SiMe2Cl2 adsorbed on amorphous HfO2 with 6.7 OH per nm², undissociated, 0.84 molecules/nm² by rev-vdW-DF2//r²SCAN+rVV10 (remark: not checked against measurements; one small patch, and a learned potential made the glass; at best metastable, as a reacted form is lower in r2SCAN+rVV10; a bond of the surface opens) → adsorption energy (negative if bound) -0.76 eV
amorphous 2:2:1 indium-gallium-zinc oxide, O atom (neighbours Ga at 1.85 Å (which has 4 O), In at 2.09 Å (6 O), In at 2.11 Å (6 O)), defect-free, melt-quenched sample 4, broadened by 1 eV, energy scale aligned to the experimental peak of ZnO by LAK with a full core hole on r²SCAN geometries (remark: such values missed their lab check; a learned potential made the glass) → leading-edge position of the O K-edge XAS at σ_abs = 0.25 Mb 531.76 eV, spectral centroid E_c of the oxygen K-edge absorption in the range 528 to 548 eV 538.53 eV, energy position of peak 1 of 4 in the O K-edge X-ray absorption near-edge structure 533.5 eV, absorption peak position E_peak at the O K edge (peak 2 of 4) 537.8 eV, E_peak (O K-edge absorption, peak 3 of 4) 539.4 eV, O K-edge XANES peak energy (peak 4 of 4) 546.1 eV
amorphous SiO2 with an amorphous Al2O3 overlayer, O atom (bonded to 2 Si at 1.60 to 1.61 Å with an angle of 141°; 6.3 Å into the amorphous SiO2 from the interface) in a stack by r²SCAN ΔSCF on HSE06 geometries (remark: atoms' shifts narrowly missed their lab check; one small model of the interface; includes this model's interface dipole) → O 1s core-level shift with respect to the mean binding energy in the a-Al2O3 interior 0.79 eV
clean Ru(0001) surface, reaction [CH3S]* + HfCp(NMe2)3 → NMe2* + [CH3S]Hf(C5H5)(NMe2)2 (HfCp(NMe2)3 = (cyclopentadienyl)tris(dimethylamido)hafnium) at a full inhibitor layer of methanethiol (bound by MeSH → CH3S* + ½ H2; 6.3 per nm²), less one molecule per cell,, 1.57 nm² surface unit cell by rev-vdW-DF2//r²SCAN+rVV10 (remark: not checked against measurements; the separated products may be too high) → reaction energy from the separated reactants to the separated products 1.10 eV
Si adatom overlayer on Al-terminated CuAl2(001) (θ phase), 1.46 nm² surface supercell by rev-vdW-DF2 (remark: not checked against measurements; the surface itself rearranges) → average formation energy per adsorbed species at 10.9 per square nanometre, relative to SiH4 and H2 in the gas phase 0.00 eV
cubic boron arsenide, nitrogen interstitial defect, charge state -1, free-carrier scattering neglected, defect concentration 1 × 10²⁰ cm⁻³ by r²SCAN + T-matrix and Boltzmann transport (remark: this method missed its lab check on dopants that give free carriers; rough, as an atom is too loosely held to be harmonic) → phonon thermal conductivity at 300 K including only the defect's force-constant perturbation and not its mass 203 W/m-K
amorphous 1:3:2 indium-gallium-zinc oxide, Ga atom (neighbours O at 1.81, 1.82, 1.87 and 1.91 Å; nearest metal Zn at 3.08 Å; 2.39 Å from the defect) at interstitial H (charge +1; as a hydroxyl; nearest metals Ga at 2.4 Å, Zn at 2.5 Å, Ga at 2.9 Å, In at 3.0 Å and In at 3.0 Å) by LAK ΔSCF on r²SCAN geometries (remark: not checked against measurements; a learned potential made the glass; without the cell's charged background, about 0.2 eV higher per unit of positive charge) → ΔE_B(Ga 2p) with respect to the pristine-film Ga average 0.52 eV
gas-phase dissociative electron attachment e⁻ + Sn(OMe)2 → Sn(OMe) + OCH3⁻ by PBE0-D3(BJ)//ωB97X-D3(BJ) (remark: not checked against measurements) → thermochemical threshold E_th(0 K) 1.96 eV
clean Si(001)-(2×1) surface, ε_xx = ε_yy = +1.5%, reaction SiH3CH3(g) → SiH2CH3* + H* (dissociative adsorption) at the two atoms of one dimer (bare Si and bare Si), surface cell area 2.44 nm² by transition-state theory on rev-vdW-DF2//r²SCAN+rVV10 (remark: r2SCAN+rVV10 missed its lab check on barriers) → log k (base 10, s⁻¹) referenced to the adsorbed state, T = 800 °C 10.8, log k (base 10, s⁻¹) referenced to the adsorbed state, T = 1000 °C 11.0
gaseous PdMe⁺, singlet, cation of: methylpalladium by ωB97X-D3(BJ) → Pd Hirshfeld charge 0.84 e, q_Hirshfeld(CH₃) 0.16 e
2H-WS2 (P63/mmc) substitutionally doped with tantalum to 5.7×10²⁰ cm⁻³ (3.12% of the tungsten sites), bulk layered solid, periodic dopant array in the neutral charge state, lattice constrained to that of the undoped solid (r2SCAN+rVV10) by r²SCAN on r²SCAN+rVV10 geometries (remark: the same calculation in HSE06 missed its lab check) → relative SOC shift of the hole optical mass in the pristine crystal under equivalent rigid-band hole doping 1 %
an isolated pair of neutral C and As atoms, lowest electronic state found, spin-unrestricted by scalar-relativistic r²SCAN → number of excess majority-spin electrons at a distance of 1.5 Å 1
NH adsorbed on Si0.5Ge0.5(100)-(2×1), with one H on each dimer atom, coverage 0.82 per nm², intact by HSE06-D3//r²SCAN+rVV10 (remark: not checked against measurements; one random arrangement of the alloy; at best metastable, as a reacted form is lower in r2SCAN+rVV10; a bond of the surface opens) → adsorption energy (negative if bound) -2.70 eV
NH2/H-terminated AlN(10-10) (one NH2 on each top-layer Al, one H on each top-layer N), N atom (in C9H24HfN3; bonded to 2 C and Hf; one of 3 alike) of the adsorbed product of the step N-H* + Hf(NEtMe)4 → N-Hf(NEtMe)3* + HNEtMe, 1.08 nm⁻² coverage by HSE06 ΔSCF on r²SCAN+rVV10 geometries (remark: its lab check passed, but had no case like this; the product may have lower forms) → N 1s core-level binding energy (CLBE, from the surface's pre-adsorption vacuum level, aligned to one measured peak) 401.24 eV, N 1s BE shift from the substrate signal 0.31 eV
H2(ads) + O(ads) → OH(ads) + H(ads) on Si-terminated Mo3Si(110) by r²SCAN+rVV10//rev-vdW-DF2 (remark: the same calculation in rev-vdW-DF2 missed its lab check) → reaction barrier referenced to the separately adsorbed reactants 0.50 eV
cleavage of the Ga–N bond by H2SO4 in water for the Ga(OH)2(H2O)-NHGa(OH)2(H2O) cluster model of GaN, reactants plus 3 explicit H2O, preformed etchant complex conc. 1 M, incoming group attaches to the metal first by r²SCAN-D4/SMD//B3LYP-D4 (remark: this method missed its lab check; the change with temperature is unreliable; the metal has fewer neighbors than in many solids, so may react far more easily than its film; the metal may hold too few waters; ωB97M-V's barriers on metals are below measured ones; forms with a further bridge, which can be much lower, were left out) → log10 of the per-bond transition state theory rate in s⁻¹ at 80 °C with 1 M preformed etchant complex 2.9, log10 of the per-bond transition state theory rate in s⁻¹ at 160 °C with 1 M preformed etchant complex 4.9